r2SCAN+rVV10 predicts that La2CuInSe4 in Cmcm has a formation energy of -1.52 eV per atom.
r2SCAN+rVV10 predicts that RbPbI3 in Pnma has a mean Bader basin volume (Rb) of 30.3 Å³, a mean Bader basin volume (Pb) of 26.9 Å³ and a mean Bader basin volume (I) of 51.5 Å³.